First-principles data

crystal & symmetry & system & theory & remark & result & experimental value \\
\hline
W$_{2}$V$_{2}$S$_{5}$Te$_{3}$ & Pm, no. 6 & neutral vacancy on the tungsten sublattice (4-fold site), 24-site supercell & r2SCAN+D3(BJ) & - & mean radial shift ⟨Δr⟩ of the defect's first neighbours (negative if inward) -0.146 Å; maximum atomic displacement in the host lattice 0.453 Å & - \\
NbCrN & P4/nmm, no. 129 & - & SOGGA & - & electronic DOS in a window of about ±0.4 eV centered on the Fermi energy 0.394 states/eV per atom & - \\
TiSn$_{2}$S$_{6}$ & P$\bar{3}$1m, no. 162 & sheet, N = 2 layers & DFT-LDA & - & conduction band minimum below the vacuum level 6.35 eV & - \\
In$_{2}$STe$_{2}$ & Imm2, no. 44 & (1 0 0) face, thickness t = 8.7 Å & GGA-PBEsol & - & surface energy 0.35 J/m² & - \\
TaV$_{3}$Pt$_{4}$ & Fmm2, no. 42 & - & MS0 & - & electronic DOS in a window of about ±0.4 eV centered on the Fermi energy 0.878 states/eV per atom & - \\
In$_{6}$AsSb$_{5}$ & Amm2, no. 38 & - & EV93 & - & calculated electronic band gap 0.00 eV & - \\
NbAu2Ag & R3m & (11-20) surface, 7.3 Å film & MACE-MPA-0 (machine-learned potential) & - & surface energy 1.16 J/m² & - \\
Zr$_{6}$InC & R$\bar{3}$, no. 148 & (11$\bar{2}$0) face, thickness t = 8.5 Å & GGA-PBEsol & - & surface energy 1.77 J/m² & - \\
Ag$_{2}$CdSnS$_{2}$Se$_{2}$ & Fmm2, no. 42 & bromine substituting for sulfur, 1 out of 8 & HSE06 hybrid DFT & doubtful: it includes the strain energy of another functional's geometry & energy of substitution 0.52 eV & - \\
Ta8Ag & I4/mmm & Li substituting for Ag, 1 in 5 & HISS & - & electronic DOS in a window of about ±0.4 eV centered on the Fermi energy 0.679 states/eV per atom & - \\
tetragonal PbTiO$_{3}$ & - & antimony substituting for lead, 1 out of 8 & GGA-PBEsol & doubtful & total magnetic moment per cell 0.106 Bohr magnetons; maximum local spin moment 0.012 Bohr magnetons & - \\
CrPt$_{2}$Ni & I$\bar{4}$m2, no. 119 & silver substituting for nickel, 1 out of 8 & GGA-PBEsol & - & electronic DOS in a window of about ±0.4 eV centered on the Fermi energy 1.167 states/eV per atom; total magnetic moment per cell 0.000 Bohr magnetons; maximum local spin moment 2.368 Bohr magnetons & - \\
TiVAs & P4/nmm & (100) surface, 10.6 Å film & r2SCAN+D3(BJ)+SOC & - & work function φ 3.98 eV & - \\
Y$_{8}$P$_{3}$S$_{4}$ & C2/m, no. 12 & neutral vacancy on the yttrium sublattice (next to 3 P and 3 S), 30-atom cell, μ$_{i}$ = μ$_{i}$(pure element) & r2SCAN meta-GGA & doubtful & formation energy 3.42 eV & - \\
Ta₄TiWMo₁₀ & Cmmm & - & r2SCAN meta-GGA & - & electronic DOS in a window of about ±0.4 eV centered on the Fermi energy 0.579 states/eV per atom; enthalpy of mixing ΔH$_{mix}$ from the I4/mmm end members Ta$_{2}$TiMo$_{5}$ and Ta$_{2}$WMo$_{5}$ -5.938 meV/atom & - \\
LaAg$_{4}$Zn$_{8}$ & C2/m, no. 12 & neutral vacancy on the zinc sublattice (site 4 of 4), 26-atom cell, μ$_{i}$ = μ$_{i}$(pure element) & r2SCAN meta-GGA & - & formation energy 0.51 eV & - \\
AgCu$_{3}$Al$_{2}$ & P3m1, no. 156 & (11$\bar{2}$0) face, thickness t = 5.5 Å & GGA-PBEsol & doubtful: this method may have relaxed the cell to another structure than the given one & work function φ 4.19 eV & - \\
inverse spinel Fe$_{3}$O$_{4}$ & - & - & GGA-PBEsol & - & electronic DOS in a window of about ±0.4 eV centered on the Fermi energy 0.861 states/eV per atom; spin polarization ratio near the Fermi energy -94.01 %; maximum local spin moment 3.148 Bohr magnetons & ordered moment 3.7 μB (powder, for Fe, 298 K, B (octahedral) site, room temperature uncertain) \\
Ba$_{2}$SnGe & Amm2, no. 38 & (0 1 0) face, thickness t = 5.2 Å & r2SCAN+rVV10 & - & work function φ 1.96 eV & - \\
FrZnAs & P$\bar{6}$m2, no. 187 & silver substituting for zinc, 1 out of 12 & r2SCAN+rVV10 & - & energy of substitution 1.07 eV & - \\
BiAlO3 & P4mm & Hg substituting for Al, 1 in 8 & DFT-LDA & doubtful & total magnetic moment per cell 0.455 Bohr magnetons; maximum local spin moment 0.048 Bohr magnetons & - \\
Ga$_{4}$Al$_{3}$As$_{7}$ & C2, no. 5 & - & SCAN & - & calculated max. energy gap near E$_{F}$ 1.448 eV; calculated ε(lowest unoccupied) − ε(highest occupied) 1.448 eV & - \\
Hf$_{3}$Ti$_{2}$S$_{4}$Se$_{6}$ & - & sheet & HSE06 hybrid DFT & doubtful & ionization energy 6.06 eV & - \\
NbVSi & Pnma, no. 62 & (0 0 1) face, thickness t = 15.7 Å & r2SCAN meta-GGA & - & surface energy 2.93 J/m² & - \\